Q: What does r²SCAN give for L10 PtNi?
A: The average Bader volume of Ni is 9.9 Å^3 and the average Bader volume of Pt is 16.4 Å^3.

Task: estimate the r²SCAN result for CuAlGeSe4 in I-4.
Answer: average Bader volume of Cu 15.4 Å^3, average Bader volume of Al 6.5 Å^3, average Bader volume of Ge 16.1 Å^3 and average Bader volume of Se 31.5 Å^3

Task: estimate the r2SCAN+rVV10 result for Rb2BaTlAs2 in Pmc21.
Answer: average Bader volume of Rb 29.9 Å^3, average Bader volume of Ba 29.4 Å^3, average Bader volume of Tl 31.9 Å^3 and average Bader volume of As 41.6 Å^3

Task: estimate the r2SCAN+U result for SnUNa2Cl8 in P2/m, monoclinic.
Answer: average Bader volume of Na 9.7 Å^3, average Bader volume of U 19.1 Å^3, average Bader volume of Sn 23.3 Å^3 and average Bader volume of Cl 35.6 Å^3

Task: estimate the r2SCAN+U result for VCoO4 in Cmcm, orthorhombic.
Answer: average Bader volume of Co 7.2 Å^3, average Bader volume of V 7.6 Å^3 and average Bader volume of O 12.3 Å^3

Task: estimate the r²SCAN result for BiSc2O2 in I4/mmm.
Answer: average Bader volume of Bi 40.7 Å^3, average Bader volume of Sc 10.2 Å^3 and average Bader volume of O 12.3 Å^3

Q: What does r²SCAN give for Ni4Hf3As4 in Pm, monoclinic?
A: The average Bader volume of Hf is 13.4 Å^3, the average Bader volume of Ni is 12.9 Å^3 and the average Bader volume of As is 20.4 Å^3.

Task: estimate the r²SCAN result for SrIrGe in P-6m2.
Answer: average Bader volume of Sr 19.2 Å^3, average Bader volume of Ir 30.4 Å^3 and average Bader volume of Ge 21.6 Å^3